Simulation summary

r2SCAN gives tetragonal Pd2Ni2Al (I4/mmm) an enthalpy of formation of -0.4 eV/atom.